DFT results

crystal & symmetry & method & hyperbolic bandwidth [eV] & average interband ε₂ between 800 and 2500 nm \\
\hline
Ti4Ta2NbMo2 & P-1, No. 2 & r2SCAN & 0.00 & 57 \\